DFT results

- tetragonal BiSmTe (space group P4/nmm): PBEsol with Hubbard-I f levels theoretical Eg in the Hubbard-I limit (zero or 4f-level-limited) 0.0 eV
- Cs2CeI6 (space group Fm-3m): PBEsol with Hubbard-I f levels theoretical Eg in the Hubbard-I limit (zero or 4f-level-limited) 0.0 eV
- calcite-type YbBO3: PBEsol with Hubbard-I f levels theoretical Eg in the Hubbard-I limit (zero or 4f-level-limited) 4.0 eV
- tetragonal EuSO4 (space group I41/a): PBEsol with Hubbard-I f levels theoretical Eg in the Hubbard-I limit (zero or 4f-level-limited) 3.4 eV
- cubic Sm3CBi (space group Pm-3m): PBEsol with Hubbard-I f levels theoretical Eg in the Hubbard-I limit (zero or 4f-level-limited) 0.0 eV
- tetragonal Ni4YbP2 (space group P42/mnm): PBEsol with Hubbard-I f levels theoretical Eg in the Hubbard-I limit (zero or 4f-level-limited) 0.0 eV
- tetragonal Fe4YbGe2 (space group P42/mnm): PBEsol with Hubbard-I f levels theoretical Eg in the Hubbard-I limit (zero or 4f-level-limited) 0.0 eV
- hexagonal Ni5Np (space group P6/mmm): PBEsol with Hubbard-I f levels theoretical Eg in the Hubbard-I limit (zero or 4f-level-limited) 0.0 eV
- tetragonal HfEu2O4Cl2 (space group I4/mmm): PBEsol with Hubbard-I f levels theoretical Eg in the Hubbard-I limit (zero or 4f-level-limited) 3.0 eV
- orthorhombic IrUGe (space group Pnma): PBEsol with Hubbard-I f levels theoretical Eg in the Hubbard-I limit (zero or 4f-level-limited) 0.0 eV
- trigonal Eu2CH2 (space group P-3m1): PBEsol with Hubbard-I f levels theoretical Eg in the Hubbard-I limit (zero or 4f-level-limited) 0.0 eV
- cubic Sm3SrC (space group Pm-3m): PBEsol with Hubbard-I f levels theoretical Eg in the Hubbard-I limit (zero or 4f-level-limited) 0.0 eV
- cubic TlSm3C (space group Pm-3m): PBEsol with Hubbard-I f levels theoretical Eg in the Hubbard-I limit (zero or 4f-level-limited) 0.0 eV